Calculated properties

Q: What does r2SCAN+rVV10 give for a vacuum-separated ZrO₂ (001) slab containing 6 cation planes and constructed from the non-centrosymmetric orthorhombic structure (space group Pca2_1) (polar axis c, 1×2 cell, with 2 × (OH⁻ added on the positive face and H⁺ added on the negative face), doped with 1 Al for Zr and 1 interstitial H per 53 Å² cell, dopants in the outermost cation layer at the polarization's positive face) (remark: this method missed its lab check)?
A: The E(Al in the given layer) − E(Al at the film center) is -1.428 eV per Al.

Q: What does PBEsol on r2SCAN+rVV10 geometries give for a free-standing (001) film of 6 cation layers cut from polar orthorhombic (Pca21) HfO2 (polar axis c, 1×2 cell, with 2 × (OH⁻ added on the positive face and H⁺ added on the negative face), doped with 2 Al for Hf and 1 O vacancy per 52 Å² cell, dopants in the outermost cation layer at the polarization's negative face) (remark: the same calculation in r2SCAN+rVV10 missed its lab check; the doped film is only metastable with the dopants in the middle)?
A: The E(Al in the given layer) − E(Al at the film center) is -0.956 eV per Al.